DFT results

gas-phase dissociation Ca(allyl)2 → Ca(allyl) + allyl
functional: B2GP-PLYP-D3(BJ)//ωB97X-D3(BJ)
remark: not checked against measurements
bond dissociation energy (BDE) at 0 K: 2.50 eV

unimolecular decomposition of RhI3(g) to RhI2(g) and I(g)
functional: B2GP-PLYP-D3(BJ)//ωB97X-D3(BJ)
remark: not checked against measurements; includes a large, rough spin-orbit shift; a ground state's spin is unsure
bond dissociation energy (BDE) at 0 K: 2.27 eV